Relaxed structures from a DFT study of CH2C(CH)CH2 adsorbed on Al/Cu-terminated η2-CuAl(001) (axes b < c < a)

They can include metastable forms and reference structures, such as a clean host or a free molecule. Learned potentials proposed many of the starting structures, and made any amorphous part.

A slab (Al60C4Cu55H5), relaxed in rev-vdW-DF2 with the first 80 atoms held:
124
Lattice="11.861 0 0 -5.7262 10.3872 0 0 0 27.5" pbc="T T F"
Al 3.222 1.439 6
Cu 5.719 1.651 6.026
Al -0.295 3.516 6
Cu 2.202 3.728 6.026
Al 8.048 5.594 6
Cu -1.315 5.806 6.026
Al 4.531 7.671 6
Cu 7.028 7.883 6.026
Al 1.013 9.749 6
Cu 3.511 9.961 6.026
Al 8.217 1.863 6.053
Al 4.699 3.94 6.053
Al 1.182 6.018 6.053
Al -2.335 8.095 6.053
Al 6.008 10.173 6.053
Cu 1.074 1.818 7.314
Cu 9.417 3.895 7.314
Cu 5.9 5.973 7.314
Cu 2.382 8.05 7.314
Cu -1.135 10.128 7.314
Cu 10.333 1.429 7.399
Cu 6.815 3.507 7.399
Cu 3.298 5.584 7.399
Cu -0.219 7.662 7.399
Cu -3.737 9.739 7.399
Al 5.745 1.694 8.638
Al 2.228 3.772 8.638
Al -1.29 5.849 8.638
Al 7.054 7.926 8.638
Al 3.536 10.004 8.638
Al 2.954 0.985 8.86
Al -0.563 3.063 8.86
Al 7.78 5.14 8.86
Al 4.263 7.217 8.86
Al 0.745 9.295 8.86
Al 0.163 0.276 9.083
Al 8.507 2.353 9.083
Al 4.989 4.431 9.083
Al 1.472 6.508 9.083
Al -2.046 8.586 9.083
Cu 7.436 0.541 10.321
Cu 3.919 2.618 10.321
Cu 0.401 4.696 10.321
Cu -3.116 6.773 10.321
Cu 5.227 8.851 10.321
Cu 4.834 0.152 10.406
Cu 1.317 2.229 10.406
Cu -2.201 4.307 10.406
Cu 6.143 6.384 10.406
Cu 2.625 8.462 10.406
Al 9.552 0.107 11.668
Cu 0.189 0.319 11.694
Al 2.686 0.531 11.72
Al 6.035 2.185 11.668
Cu 8.532 2.397 11.694
Al -0.832 2.608 11.72
Al 2.517 4.262 11.668
Cu 5.015 4.474 11.694
Al 7.512 4.686 11.72
Al -1 6.34 11.668
Cu 1.497 6.551 11.694
Al 3.995 6.763 11.72
Al -4.518 8.417 11.668
Cu -2.02 8.629 11.694
Al 0.477 8.841 11.72
Cu 7.404 0.486 12.982
Cu 3.886 2.564 12.982
Cu 0.369 4.641 12.982
Cu -3.148 6.718 12.982
Cu 5.195 8.796 12.982
Cu 4.802 0.097 13.067
Cu 1.284 2.175 13.067
Cu -2.233 4.252 13.067
Cu 6.111 6.33 13.067
Cu 2.593 8.407 13.067
Al 0.214 0.362 14.305
Al 8.557 2.44 14.305
Al 5.04 4.517 14.305
Al 1.523 6.595 14.305
Al -1.995 8.672 14.305
Al -1.247 5.928 14.522
Al 7.097 7.995 14.534
Al 3.579 10.07 14.518
Al 5.796 1.72 14.562
Al 2.223 3.792 14.606
Al -0.581 3.13 14.74
Al 7.8 5.183 14.742
Al 4.288 7.25 14.736
Al 0.799 9.316 14.731
Al 2.977 1.025 14.775
Cu 10.248 1.288 16.048
Cu 4.17 2.999 15.995
Cu 6.697 3.378 16.077
Cu 3.243 5.413 16.074
Cu -0.311 7.533 16.066
Cu -3.815 9.602 16.083
Cu 7.692 0.979 16.161
Cu 0.668 5.139 16.194
Cu -2.86 7.219 16.182
Cu 5.491 9.287 16.163
Al 0.612 1.047 17.067
Al 8.919 3.059 17.1
Al 1.895 7.211 17.105
Al -1.591 9.386 17.101
Cu -0.461 3.217 17.241
Cu 7.855 5.277 17.228
Cu 4.344 7.362 17.214
Cu 0.848 9.457 17.22
Cu 3.072 1.196 17.295
Al -1.524 5.451 17.29
Al 6.775 7.462 17.258
Al 3.309 9.622 17.29
Al 5.308 4.98 17.456
Al 5.635 1.413 17.554
Al 2.006 3.544 17.595
C 3.091 2.629 18.943
C 4.434 2.982 19.366
C 4.846 4.359 19.391
H 2.612 1.877 19.593
C 5.432 1.955 19.555
H 4.042 5.063 19.64
H 5.031 0.991 19.904
H 5.767 4.555 19.957
H 6.352 2.248 20.074

A slab (Al60C4Cu55H5), relaxed in rev-vdW-DF2 with the first 80 atoms held:
124
Lattice="11.861 0 0 -5.7262 10.3872 0 0 0 27.5" pbc="T T F"
Al 3.222 1.439 6
Cu 5.719 1.651 6.026
Al -0.295 3.516 6
Cu 2.202 3.728 6.026
Al 8.048 5.594 6
Cu -1.315 5.806 6.026
Al 4.531 7.671 6
Cu 7.028 7.883 6.026
Al 1.013 9.749 6
Cu 3.511 9.961 6.026
Al 8.217 1.863 6.053
Al 4.699 3.94 6.053
Al 1.182 6.018 6.053
Al -2.335 8.095 6.053
Al 6.008 10.173 6.053
Cu 1.074 1.818 7.314
Cu 9.417 3.895 7.314
Cu 5.9 5.973 7.314
Cu 2.382 8.05 7.314
Cu -1.135 10.128 7.314
Cu 10.333 1.429 7.399
Cu 6.815 3.507 7.399
Cu 3.298 5.584 7.399
Cu -0.219 7.662 7.399
Cu -3.737 9.739 7.399
Al 5.745 1.694 8.638
Al 2.228 3.772 8.638
Al -1.29 5.849 8.638
Al 7.054 7.926 8.638
Al 3.536 10.004 8.638
Al 2.954 0.985 8.86
Al -0.563 3.063 8.86
Al 7.78 5.14 8.86
Al 4.263 7.217 8.86
Al 0.745 9.295 8.86
Al 0.163 0.276 9.083
Al 8.507 2.353 9.083
Al 4.989 4.431 9.083
Al 1.472 6.508 9.083
Al -2.046 8.586 9.083
Cu 7.436 0.541 10.321
Cu 3.919 2.618 10.321
Cu 0.401 4.696 10.321
Cu -3.116 6.773 10.321
Cu 5.227 8.851 10.321
Cu 4.834 0.152 10.406
Cu 1.317 2.229 10.406
Cu -2.201 4.307 10.406
Cu 6.143 6.384 10.406
Cu 2.625 8.462 10.406
Al 9.552 0.107 11.668
Cu 0.189 0.319 11.694
Al 2.686 0.531 11.72
Al 6.035 2.185 11.668
Cu 8.532 2.397 11.694
Al -0.832 2.608 11.72
Al 2.517 4.262 11.668
Cu 5.015 4.474 11.694
Al 7.512 4.686 11.72
Al -1 6.34 11.668
Cu 1.497 6.551 11.694
Al 3.995 6.763 11.72
Al -4.518 8.417 11.668
Cu -2.02 8.629 11.694
Al 0.477 8.841 11.72
Cu 7.404 0.486 12.982
Cu 3.886 2.564 12.982
Cu 0.369 4.641 12.982
Cu -3.148 6.718 12.982
Cu 5.195 8.796 12.982
Cu 4.802 0.097 13.067
Cu 1.284 2.175 13.067
Cu -2.233 4.252 13.067
Cu 6.111 6.33 13.067
Cu 2.593 8.407 13.067
Al 0.214 0.362 14.305
Al 8.557 2.44 14.305
Al 5.04 4.517 14.305
Al 1.523 6.595 14.305
Al -1.995 8.672 14.305
Al 5.783 1.771 14.523
Al 2.272 3.837 14.534
Al -1.236 5.922 14.519
Al 7.135 7.951 14.54
Al 3.512 10.036 14.584
Al -0.519 3.13 14.73
Al 7.835 5.157 14.733
Al 2.975 1.032 14.767
Al 4.276 7.231 14.783
Al 0.734 9.369 14.758
Cu 10.274 1.32 15.928
Cu 5.45 9.166 15.918
Cu 6.719 3.371 16.063
Cu 3.209 5.429 16.082
Cu -0.281 7.523 16.067
Cu -3.884 9.623 16.08
Cu 7.719 0.99 16.203
Cu 4.149 3.036 16.202
Cu 0.661 5.112 16.178
Cu -2.84 7.21 16.156
Al 8.923 3.046 17.108
Al 5.442 5.21 17.081
Al 1.947 7.289 17.068
Al -1.62 9.293 17.09
Cu -0.496 3.159 17.231
Cu 7.875 5.31 17.222
Cu 2.963 1.083 17.288
Al 5.498 1.287 17.29
Al 1.916 3.261 17.267
Al -1.515 5.447 17.291
Cu 4.353 7.381 17.346
Cu 0.925 9.47 17.268
Al 6.945 7.665 17.492
Al 0.253 0.679 17.567
Al 3.558 9.878 17.554
C 5.102 10.143 18.901
C 6.845 8.367 19.442
C 5.454 8.772 19.378
C 4.444 7.792 19.516
H -4.293 9.181 19.565
H 10.619 0.442 19.743
H 3.429 8.138 19.727
H 4.705 6.842 19.993
H 7.056 7.502 20.085
